We ran r²SCAN on LiAc4RhO8 in Cmmm and found that its net magnetization is 0.0 μB per atom. When CaSc3Pd4 in R-3m is calculated with r²SCAN, the electronic density of states at the Fermi level N(E_F) is 0.54 per eV per atom.